Computed values

Task: estimate the AM05 result for MnPd10 (C2/m).
Answer: average DOS within approximately ±0.4 eV of the Fermi level 1.470 states/eV per atom, near-E<sub>F</sub> spin polarization 7.27 % and maximum spin magnetic moment on a single atom 4.014 μ_B

Task: estimate the DFT (r2SCAN) result for a neutral vacant vanadium site in V<sub>2</sub>RhPt (#65) (periodic cell with 32 atoms).
Answer: average DOS within approximately ±0.4 eV of the Fermi level 0.917 states/eV per atom

Task: estimate the DFT (PBEsol) result for ScZrS (#129).
Answer: average DOS within approximately ±0.4 eV of the Fermi level 0.793 states/eV per atom

Q: What does HISS give for a substitutional Pb impurity at the Ge site in scandium monogermanide (#62) (6.25% Pb-doped)?
A: The average DOS within approximately ±0.4 eV of the Fermi level is 0.345 states/eV per atom.

Task: estimate the DFT (PBEsol) result for plumbic oxide (#62).
Answer: average DOS within approximately ±0.4 eV of the Fermi level 0.571 states/eV per atom

Q: What does DFT (r2SCAN) give for a substitutional As impurity at the Ge site in MnGaGe (#129) (1 out of 8)?
A: The average DOS within approximately ±0.4 eV of the Fermi level is 0.440 states/eV per atom, the near-E<sub>F</sub> spin polarization is -25.01 %, the net μ<sub>spin</sub> per cell is 25.54 μ_B and the maximum spin magnetic moment on a single atom is 3.421 μ_B.

Task: estimate the hybrid DFT (HSE06) result for TiHf<sub>2</sub>NbO<sub>8</sub> (#1).
Answer: average DOS within approximately ±0.4 eV of the Fermi level 0.063 states/eV per atom, near-E<sub>F</sub> spin polarization 76.75 % and maximum spin magnetic moment on a single atom 0.677 μ_B

Task: estimate the r2SCAN+D3(BJ)-ATM result for a neutral N vacancy in LaRuNAs (P4/nmm) (32-atom cell).
Answer: average DOS within approximately ±0.4 eV of the Fermi level 0.436 states/eV per atom

Q: What does DFT (PBEsol) give for Ti12InSn3 (Pmmm)?
A: The average DOS within approximately ±0.4 eV of the Fermi level is 1.480 states/eV per atom.

Q: What does hybrid DFT (HSE06) give for a neutral W self-interstitial in NbW<sub>3</sub>Se<sub>5</sub>Te<sub>3</sub> (#156) (periodic cell with 36 atoms)?
A: The average DOS within approximately ±0.4 eV of the Fermi level is 0.121 states/eV per atom.

Q: What does hybrid DFT (HSE06) give for ScHf5N6 (C2/m)?
A: The average DOS within approximately ±0.4 eV of the Fermi level is 0.256 states/eV per atom.

Q: What does OFR2 give for NiAs-type AlAs (P63/mmc)?
A: The average DOS within approximately ±0.4 eV of the Fermi level is 0.212 states/eV per atom.

Task: estimate the DFT (PBEsol) result for Al substituting for Ni in Sr2NiCuSb2 (P-6m2) (1 in 4) (remark: doubtful).
Answer: average DOS within approximately ±0.4 eV of the Fermi level 0.345 states/eV per atom

Q: What does DFT (PBEsol) give for a substitutional Pd impurity at the Ru site (next to 8 Al, 2 Co, 1 Ni and 3 Ru) in Ru<sub>3</sub>CoNi<sub>2</sub>Al<sub>6</sub> (#38) (1 out of 6)?
A: The average DOS within approximately ±0.4 eV of the Fermi level is 0.395 states/eV per atom.

Task: estimate the optB86b-vdW result for a substitutional Pt impurity at the Co site in ScNbCo<sub>4</sub> (#216) (1 out of 16).
Answer: average DOS within approximately ±0.4 eV of the Fermi level 1.296 states/eV per atom

Task: estimate the HSE12s result for fluorite-type PtAl2 (Fm-3m).
Answer: average DOS within approximately ±0.4 eV of the Fermi level 0.340 states/eV per atom

Q: What does DFT (r2SCAN) give for Ca<sub>5</sub>Zn<sub>2</sub>Al (#69)?
A: The average DOS within approximately ±0.4 eV of the Fermi level is 0.759 states/eV per atom.

Task: estimate the DFT (PBEsol) result for a neutral vacant Ga site (site 7 of 8) in Ga<sub>4</sub>N<sub>3</sub>As (#6) (periodic cell with 32 atoms).
Answer: average DOS within approximately ±0.4 eV of the Fermi level 0.101 states/eV per atom

Task: estimate the DFT (r2SCAN) result for La substituting for Sc (14-fold site) in Sc3CAs (Cmcm) (8.33% La).
Answer: average DOS within approximately ±0.4 eV of the Fermi level 0.733 states/eV per atom

Task: estimate the HSE03 result for Sr<sub>2</sub>TaNb<sub>4</sub>O<sub>9</sub> (#123).
Answer: average DOS within approximately ±0.4 eV of the Fermi level 0.133 states/eV per atom

Task: estimate the PBEsol+SOC result for uranium monoarsenide (#221).
Answer: average DOS within approximately ±0.4 eV of the Fermi level 2.218 states/eV per atom, maximum spin magnetic moment on a single atom 2.160 μ_B and maximum on-site orbital magnetic moment (absolute value) 1.803 μ_B
In the lab, UAs (phase not stated) shows an ordered moment of 1.93 μB (for U, 78 K, neutron diffraction).

Q: What does DFT (r2SCAN) give for Rh<sub>2</sub>CuAgAl<sub>8</sub> (#2) (remark: doubtful)?
A: The average DOS within approximately ±0.4 eV of the Fermi level is 0.254 states/eV per atom.

Q: What does rVV10 give for a substitutional P impurity at the S site (site 3 of 4) in ordered TaW<sub>0.5</sub>Mo<sub>0.5</sub>S<sub>4</sub> (#44) (1 out of 16)?
A: The average DOS within approximately ±0.4 eV of the Fermi level is 0.356 states/eV per atom.

Q: What does DFT (r2SCAN) give for Pb substituting for Bi in Pd3Bi3Sb (R-3) (1 in 12)?
A: The average DOS within approximately ±0.4 eV of the Fermi level is 0.445 states/eV per atom.